First-principles data

single Ru adatom on W(110) covered by one pseudomorphic Mo layer by r2SCAN+rVV10 (remark: this method missed its lab check on metal adatoms; the added element's arrangement is assumed) -> adatom adsorption energy, E_ads = E(slab+atom) − E(slab) − E(atom) -6.205 eV
a single Mo adatom on Co(0001) with Ag in a quarter of its top layer by r2SCAN+rVV10 (remark: this method missed its lab check on metal adatoms; functionals disagree on its spin; the added element's arrangement is assumed) -> adatom adsorption energy, E_ads = E(slab+atom) − E(slab) − E(atom) -3.632 eV
a single Ru adatom on one layer of pseudomorphic Ru on Ta(110) by r2SCAN+rVV10 (remark: this method missed its lab check on metal adatoms; the adatom is partly embedded, or the surface buckles under it; the slab's magnetism may be an artefact; the clean slab's structure differs between functionals; the added element's arrangement is assumed) -> adatom adsorption energy, E_ads = E(slab+atom) − E(slab) − E(atom) -6.016 eV
single Ti atom adsorbed on Ru(0001) by RPBE (remark: the same calculation in r2SCAN+rVV10 missed its lab check on metal adatoms) -> adatom adsorption energy, E_ads = E(slab+atom) − E(slab) − E(atom) -5.608 eV
lone Cu adatom on an Zr-doped Cu(111) surface (1/4 of top-layer sites substituted) by RPBE (remark: the same calculation in r2SCAN+rVV10 missed its lab check on metal adatoms; the added element's arrangement is assumed) -> adatom adsorption energy, E_ads = E(slab+atom) − E(slab) − E(atom) -2.660 eV
single W atom adsorbed on Rh(100) by RPBE (remark: the same calculation in r2SCAN+rVV10 missed its lab check on metal adatoms; the adatom is metastable, as it's lower once it enters or rearranges the surface) -> adatom adsorption energy, E_ads = E(slab+atom) − E(slab) − E(atom) -6.733 eV
single Al_ad on TiN(111) + 1 ML O (adlayer at the next N lattice positions) by rev-vdW-DF2 (remark: the same calculation in r2SCAN+rVV10 missed its lab check on metal adatoms; an idealized termination) -> adatom adsorption energy, E_ads = E(slab+atom) − E(slab) − E(atom) -3.562 eV
single W atom adsorbed on Ir(111) by r2SCAN+rVV10 (remark: this method missed its lab check on metal adatoms) -> adatom adsorption energy, E_ads = E(slab+atom) − E(slab) − E(atom) -6.661 eV
single Cu adatom on Mo(110) with Pt in a quarter of its top layer by r2SCAN+rVV10 (remark: this method missed its lab check on metal adatoms; the added element's arrangement is assumed) -> adatom adsorption energy, E_ads = E(slab+atom) − E(slab) − E(atom) -3.764 eV
a single Ga adatom on bare Si(100), with buckled dimers (p(2×2)) by r2SCAN+rVV10 (remark: this method missed its lab check on metal adatoms; may depend on the cell and k-mesh) -> adatom adsorption energy, E_ads = E(slab+atom) − E(slab) − E(atom) -2.935 eV